{"formula": "ordered TiFeRhIn0.5Al0.5", "sg": "P-4m2, #115", "xc": "DFT-r2SCAN", "3d orbital population per Ti atom (occupied states)": 2.8, "centre of gravity of the occupied Ti 3d states with respect to the Fermi energy [eV]": -2.11, "3d orbital population per Fe atom (occupied states)": 6.8, "centre of gravity of the occupied Fe 3d states with respect to the Fermi energy [eV]": -2.27, "4d orbital population per Rh atom (occupied states)": 8.4, "centre of gravity of the occupied Rh 4d states with respect to the Fermi energy [eV]": -3.10}
{"formula": "NpCr2Si2C", "sg": "P4/mmm, #123", "xc": "DFT-r2SCAN", "DOS at EF with SOC [per eV per atom]": 0.39}
{"formula": "BaW2TeO9", "sg": "P21, #4", "xc": "DFT-r2SCAN", "valence-band separation Ev1 − Ev2 [eV]": 0.07}
{"formula": "D023 Pd3In", "xc": "DFT-r2SCAN", "formation enthalpy [eV per atom]": -0.50}
{"formula": "LaPtAl2", "sg": "Cmcm, #63", "xc": "DFT-r2SCAN", "real permittivity ε′ at 633 nm": -2.4, "Im(ε) at 633 nm": 21}
{"formula": "RbVF3", "sg": "Pm-3m, #221", "xc": "r2SCAN+U", "mean atomic spin moment of vanadium including its induced spin density [μ_B]": 3}
{"formula": "Ti6Fe5Ge", "sg": "Immm, #71", "xc": "DFT-r2SCAN", "spontaneous magnetization [T]": 0.19, "DOS spin polarization at EF [%]": 18}
{"formula": "BaAu6Sn2", "sg": "P4/mmm, #123", "xc": "DFT-r2SCAN", "formation enthalpy [eV per atom]": -0.33}
{"formula": "NbFeIrAl", "sg": "F-43m, #216", "xc": "DFT-r2SCAN", "R(450 nm) [%]": 50, "R(550 nm) [%]": 50, "R(633 nm) [%]": 51, "R(650 nm) [%]": 50}
{"formula": "Eu2Zn(BO3)2", "sg": "C2/m, #12", "xc": "DFT-r2SCAN", "volume [Å3/atom]": 11.4}
{"formula": "Hf3SnO8", "sg": "P2, #3", "xc": "r2SCAN with spin–orbit coupling", "valence-band spin-splitting energy [meV]": 0.00, "spin splitting of the conduction band [meV]": 6, "coefficient α of the linear-in-k spin splitting in the conduction band [eV Å]": 0.13}
{"formula": "LiCrV(PO4)2F2", "sg": "P1, #1", "xc": "r2SCAN+U", "hole effective mass at 30° from [1−1−1] [mₑ]": 1.6, "hole effective mass at 6° from [11−1] [mₑ]": 2.1, "valence-band hole effective mass at an angle of 24° to the reciprocal axis a* [mₑ]": 30}